- interstitial oxygen impurity at the Σ17 asymmetric grain boundary (1 -5 5)/(-7 -1 1) in body-centred cubic molybdenum, misorientation angle 61.9°, number 1 of 60 candidate sites, most stable first, ranked by a machine-learned force field, solute areal density 0.71 nm⁻²: RPBE (remark: not checked against measurements; the solute changed the boundary's structure) energy change on moving the solute from its most stable site in bulk Mo to this site (negative if bound) -2.27 eV